Calculations on lithium gadolinium double tungstate (#2) with DFT (r2SCAN) yield an electrons per atom (filled shells, Gd 5d) of 1.1, a band centre from the valence band top (filled shells, Gd 5d) of -2.90 eV, an electrons per atom (filled shells, Gd 4f) of 7.1, a band centre from the valence band top (filled shells, Gd 4f) of -2.21 eV, an electrons per atom (filled shells, W 5d) of 3.1 and a band centre from the valence band top (filled shells, W 5d) of -3.88 eV.
Calculations on Y3Au2Ga3 (Cmcm) with DFT (r2SCAN) yield an electrons per atom (filled shells, Y 4d) of 2.0, a band centre from the Fermi level (filled shells, Y 4d) of -2.28 eV, an electrons per atom (filled shells, Au 5d) of 9.5, a band centre from the Fermi level (filled shells, Au 5d) of -5.20 eV, an electrons per atom (filled shells, Ga 4s) of 1.2 and a band centre from the Fermi level (filled shells, Ga 4s) of -6.51 eV.
Calculations on Ca2Pd3GaAl4 (P-4m2) with DFT (r2SCAN) yield an electrons per atom (filled shells, Al 3p) of 2.3 and a band centre from the Fermi level (filled shells, Al 3p) of -2.92 eV.
Calculations on Cu2ZnSiTe2Se2 (C2) with DFT (r2SCAN) yield an electrons per atom (filled shells, Cu 3d) of 9.8, a band centre from the valence band top (filled shells, Cu 3d) of -2.14 eV, an electrons per atom (filled shells, Zn 3d) of 10, a band centre from the valence band top (filled shells, Zn 3d) of -7.57 eV, an electrons per atom (filled shells, Si 3p) of 2.4 and an electrons per atom (filled shells, Te 5s) of 1.8.
With DFT (r2SCAN), we obtain for HfCrPtO6 (#102) an electrons per atom (filled shells, Pt 5d) of 7.5, a band centre from the valence band top (filled shells, Pt 5d) of -4.29 eV, an electrons per atom (filled shells, Cr 3d) of 4.0, a band centre from the valence band top (filled shells, Cr 3d) of -3.16 eV, an electrons per atom (filled shells, Hf 5d) of 1.6 and a band centre from the valence band top (filled shells, Hf 5d) of -4.59 eV.
With DFT (r2SCAN), we obtain for SnGa2Pt2RhY3 (#38) an electrons per atom (filled shells, Y 4d) of 2.1, a band centre from the Fermi level (filled shells, Y 4d) of -2.71 eV, an electrons per atom (filled shells, Rh 4d) of 8.4, a band centre from the Fermi level (filled shells, Rh 4d) of -2.44 eV, an electrons per atom (filled shells, Pt 5d) of 9.0 and a band centre from the Fermi level (filled shells, Pt 5d) of -3.57 eV.
With DFT (r2SCAN), we obtain for PdK3H5 (#127) an electrons per atom (filled shells, K 3p) of 6.0, a band centre from the valence band top (filled shells, K 3p) of -13.00 eV, an electrons per atom (filled shells, Pd 4d) of 9.3, a band centre from the valence band top (filled shells, Pd 4d) of -1.54 eV, an electrons per atom (filled shells, H 1s) of 1.4 and a band centre from the valence band top (filled shells, H 1s) of -1.73 eV.
Calculations on CuCo2La4 (#63) with DFT (r2SCAN) yield an electrons per atom (filled shells, Cu 3d) of 9.7 and a band centre from the Fermi level (filled shells, Cu 3d) of -3.13 eV.
Calculations on Au7Ge (#225) with DFT (r2SCAN) yield an electrons per atom (filled shells, Au 5d) of 9.7, a band centre from the Fermi level (filled shells, Au 5d) of -4.44 eV, an electrons per atom (filled shells, Ge 4s) of 1.8, a band centre from the Fermi level (filled shells, Ge 4s) of -8.16 eV, an electrons per atom (filled shells, Ge 4p) of 2.8 and a band centre from the Fermi level (filled shells, Ge 4p) of -4.21 eV.
Calculations on MnMgLa2O6 (#148) with r²SCAN+U yield an electrons per atom (filled shells, La 5d) of 1.2, a band centre from the valence band top (filled shells, La 5d) of -2.38 eV, an electrons per atom (filled shells, La 4f) of 0.2, a band centre from the valence band top (filled shells, La 4f) of -1.51 eV, an electrons per atom (filled shells, Mn 3d) of 4.8 and a band centre from the valence band top (filled shells, Mn 3d) of -3.54 eV.
Calculations on PdFe2 (#227) with DFT (r2SCAN) yield an electrons per atom (filled shells, Fe 3d) of 6.7, a band centre from the Fermi level (filled shells, Fe 3d) of -2.66 eV, an electrons per atom (filled shells, Pd 4d) of 9.3 and a band centre from the Fermi level (filled shells, Pd 4d) of -3.17 eV.
With r²SCAN+rVV10, we obtain for ZnSn2Bi (R3m) an electrons per atom (filled shells, Bi 6s) of 1.8, a band centre from the Fermi level (filled shells, Bi 6s) of -10.87 eV, an electrons per atom (filled shells, Bi 6p) of 3.1 and a band centre from the Fermi level (filled shells, Bi 6p) of -2.87 eV.
With r²SCAN+rVV10, we obtain for C5H8N4O (#14) an electrons per atom (filled shells, C 2p) of 2.5, a band centre from the valence band top (filled shells, C 2p) of -5.47 eV, an electrons per atom (filled shells, H 1s) of 0.5, a band centre from the valence band top (filled shells, H 1s) of -6.62 eV, an electrons per atom (filled shells, O 2p) of 4.7 and a band centre from the valence band top (filled shells, O 2p) of -3.25 eV.
With r²SCAN+rVV10, we obtain for ordered Hg0.5Cd0.5S (#11) an electrons per atom (filled shells, Hg 5d) of 9.9, a band centre from the valence band top (filled shells, Hg 5d) of -6.52 eV, an electrons per atom (filled shells, Cd 4d) of 10, a band centre from the valence band top (filled shells, Cd 4d) of -8.13 eV, an electrons per atom (filled shells, S 3p) of 5.1 and a band centre from the valence band top (filled shells, S 3p) of -2.41 eV.
Calculations on C6H7ClO3 (#62) with r²SCAN+rVV10 yield an electrons per atom (filled shells, Cl 3p) of 5.7 and a band centre from the valence band top (filled shells, Cl 3p) of -0.87 eV.
With r²SCAN+rVV10, we obtain for C18H12ClCu2N4O2 (#40) an electrons per atom (filled shells, N 2p) of 3.5, a band centre from the valence band top (filled shells, N 2p) of -5.48 eV, an electrons per atom (filled shells, H 1s) of 0.7, a band centre from the valence band top (filled shells, H 1s) of -6.43 eV, an electrons per atom (filled shells, Cl 3p) of 5.7 and a band centre from the valence band top (filled shells, Cl 3p) of -1.31 eV.
With DFT (r2SCAN), we obtain for Pb3Eu5 (#140) an electrons per atom (filled shells, Eu 5d) of 1.4, a band centre from the Fermi level (filled shells, Eu 5d) of -1.73 eV, an electrons per atom (filled shells, Eu 4f) of 6.8, a band centre from the Fermi level (filled shells, Eu 4f) of -0.30 eV, an electrons per atom (filled shells, Pb 6s) of 1.4 and a band centre from the Fermi level (filled shells, Pb 6s) of -8.07 eV.
With DFT (r2SCAN), we obtain for Au2RhLa6C (#14) an electrons per atom (filled shells, La 5d) of 2.1, a band centre from the Fermi level (filled shells, La 5d) of -1.84 eV, an electrons per atom (filled shells, La 4f) of 0.2, a band centre from the Fermi level (filled shells, La 4f) of -1.76 eV, an electrons per atom (filled shells, Rh 4d) of 8.3 and a band centre from the Fermi level (filled shells, Rh 4d) of -2.80 eV.
Calculations on Al2Au2U (#129) with DFT (r2SCAN) yield an electrons per atom (filled shells, U 6d) of 2.6, a band centre from the Fermi level (filled shells, U 6d) of -2.52 eV, an electrons per atom (filled shells, U 5f) of 3.0, a band centre from the Fermi level (filled shells, U 5f) of -0.48 eV, an electrons per atom (filled shells, Au 5d) of 9.5 and a band centre from the Fermi level (filled shells, Au 5d) of -5.54 eV.
With DFT (r2SCAN), we obtain for GaHfAu2 (#139) an electrons per atom (filled shells, Au 5d) of 9.5, a band centre from the Fermi level (filled shells, Au 5d) of -5.44 eV, an electrons per atom (filled shells, Hf 5d) of 3.1, a band centre from the Fermi level (filled shells, Hf 5d) of -3.24 eV, an electrons per atom (filled shells, Ga 4s) of 1.3 and a band centre from the Fermi level (filled shells, Ga 4s) of -6.78 eV.
With r²SCAN+U, we obtain for PuIn2KI6 (#146) an electrons per atom (filled shells, Pu 5f) of 5.3, a band centre from the valence band top (filled shells, Pu 5f) of -1.43 eV, an electrons per atom (filled shells, I 5p) of 5.3 and a band centre from the valence band top (filled shells, I 5p) of -2.03 eV.
Calculations on ScNi3 (P63/mmc) with DFT (r2SCAN) yield an electrons per atom (filled shells, Sc 3d) of 2.0, a band centre from the Fermi level (filled shells, Sc 3d) of -2.38 eV, an electrons per atom (filled shells, Ni 3d) of 8.9 and a band centre from the Fermi level (filled shells, Ni 3d) of -1.86 eV.
Calculations on FeLa4Ge (#2) with DFT (r2SCAN) yield an electrons per atom (filled shells, Ge 4s) of 1.4, a band centre from the Fermi level (filled shells, Ge 4s) of -7.91 eV, an electrons per atom (filled shells, Ge 4p) of 2.9 and a band centre from the Fermi level (filled shells, Ge 4p) of -1.78 eV.
With r²SCAN+U+rVV10, we obtain for MoHg3Te2F6 (#12) an electrons per atom (filled shells, Hg 5d) of 9.9, a band centre from the valence band top (filled shells, Hg 5d) of -6.58 eV, an electrons per atom (filled shells, Mo 4d) of 3.4, a band centre from the valence band top (filled shells, Mo 4d) of -3.83 eV, an electrons per atom (filled shells, Te 5s) of 1.9 and a band centre from the valence band top (filled shells, Te 5s) of -11.35 eV.